DFT results

AgAl₂Co₂ (space group R3m), neutral Co vacancy (VCo) (next to 6 Al and 6 Co), 35-atom simulation cell
functional: r²SCAN+rVV10
density of states N(E) averaged over approximately EF ± 0.4 eV: 0.535 states/eV per atom
spin polarization near the Fermi level: -35.97 %
net magnetic moment of the simulation cell (spin only): 16.69 μ_B
maximum site-projected spin moment: 1.671 μ_B

L12 Rh₃Ta, Zr replacing Ta (ZrTa), 1 of 8 replaced
functional: DFT-HSE06
density of states N(E) averaged over approximately EF ± 0.4 eV: 0.384 states/eV per atom

Ni₃C (trinickel carbide) (space group R3̄c), Zn replacing Ni (ZnNi), 1 of 24 replaced
functional: DFT-r2SCAN
density of states N(E) averaged over approximately EF ± 0.4 eV: 0.548 states/eV per atom

Sc3InS (space group Pm-3m)
functional: EV93
density of states N(E) averaged over approximately EF ± 0.4 eV: 0.620 states/eV per atom

Br₆GeSc₆Si₂ (space group C2/m)
functional: rev-vdW-DF2
density of states N(E) averaged over approximately EF ± 0.4 eV: 0.247 states/eV per atom
ΔE_mix vs. R3̄m Sc₂GeBr₂ and R3̄m Sc₂SiBr₂: 0.327 meV atom⁻¹

SnTiNb2S8, sheet
functional: TM
density of states N(E) averaged over approximately EF ± 0.4 eV: 0.380 states/eV per atom

Cu₂S₅Sb₂, atomically thin sheet
functional: DFT-HSE06
density of states N(E) averaged over approximately EF ± 0.4 eV: 0.417 states/eV per atom

BLaNRh (space group P4/nmm), Gd replacing La (GdLa), 1 of 8 replaced
functional: DFT-r2SCAN
density of states N(E) averaged over approximately EF ± 0.4 eV: 0.192 states/eV per atom
spin polarization near the Fermi level: -0.07 %
net magnetic moment of the simulation cell (spin only): 7.02 μ_B
maximum site-projected spin moment: 6.968 μ_B

Mg4AgIn5 (space group P4/mmm)
functional: WC
density of states N(E) averaged over approximately EF ± 0.4 eV: 0.376 states/eV per atom

NbWMo2Te8 (space group P-6m2), I substituting for Te (site 4 of 4), 1 in 32
functional: WC
remark: doubtful: the cells may differ in a second way, such as a distortion that only some of them made, so their differences needn't come from the stated change
density of states N(E) averaged over approximately EF ± 0.4 eV: 0.337 states/eV per atom

CuNiIrS4 (space group Imma), neutral Ni-on-Ir antisite, 28-atom cell
functional: DFT-r2SCAN
density of states N(E) averaged over approximately EF ± 0.4 eV: 0.451 states/eV per atom

Au₂Mg₃Zn₂ (space group Cmmm), neutral H in an interstitial position (Hᵢ), 28-atom simulation cell
functional: DFT-r2SCAN
remark: doubtful
density of states N(E) averaged over approximately EF ± 0.4 eV: 0.242 states/eV per atom

TaNb3Pt4Si4 (space group Pm)
functional: DFT-PBEsol
density of states N(E) averaged over approximately EF ± 0.4 eV: 0.564 states/eV per atom
ΔE_mix vs. Pnma NbPtSi and Pnma TaPtSi: -1.452 meV atom⁻¹

Al₃CuGe₂Mg₃ (space group P31m), Sb replacing Ge (SbGe), 1 of 6 replaced
functional: DFT-PBEsol
density of states N(E) averaged over approximately EF ± 0.4 eV: 0.285 states/eV per atom

AlCTa₂ MAX phase, Zr replacing Ta (ZrTa), dopant: Zr, 2.78%
functional: DFT-PBEsol
density of states N(E) averaged over approximately EF ± 0.4 eV: 0.307 states/eV per atom

Au₃GeSn₄Sr₂ (space group P4̄m2), neutral interstitial Au (Auᵢ), 30-atom simulation cell
functional: DFT-HSE06
density of states N(E) averaged over approximately EF ± 0.4 eV: 0.285 states/eV per atom

Ag₂Au₅ (space group C2/c)
functional: DFT-r2SCAN
density of states N(E) averaged over approximately EF ± 0.4 eV: 0.257 states/eV per atom

Ga₂YZn (space group P4/mmm), neutral Ga on the Zn site (GaZn), 32-atom simulation cell
functional: v2-sregTM
density of states N(E) averaged over approximately EF ± 0.4 eV: 0.335 states/eV per atom

CMg₂Sc₆ (space group Fm3̄m)
functional: rev-vdW-DF2
density of states N(E) averaged over approximately EF ± 0.4 eV: 1.188 states/eV per atom

C16 Al₂Cu, Ni replacing Al (NiAl), dopant: Ni, 6.25%
functional: DFT-r2SCAN
density of states N(E) averaged over approximately EF ± 0.4 eV: 0.327 states/eV per atom

SbSe₈V₄ (space group F4̄3m)
functional: optPBE-vdW
density of states N(E) averaged over approximately EF ± 0.4 eV: 0.512 states/eV per atom
spin polarization near the Fermi level: 63.88 %
maximum site-projected spin moment: 1.798 μ_B

FeSc₅Zn₄ (space group P4/mmm), Al replacing Zn (AlZn) (next to 8 Sc and 6 Zn), 1 of 16 replaced
functional: HSE12s
density of states N(E) averaged over approximately EF ± 0.4 eV: 0.511 states/eV per atom

Bi₂S₂Te (space group Fmmm)
functional: rMS-RPBEl
density of states N(E) averaged over approximately EF ± 0.4 eV: 0.478 states/eV per atom

Co₂In₄La₃ (space group P3), neutral La on the Co site (LaCo) (6-fold site), 27-atom simulation cell
functional: DFT-PBEsol
density of states N(E) averaged over approximately EF ± 0.4 eV: 0.781 states/eV per atom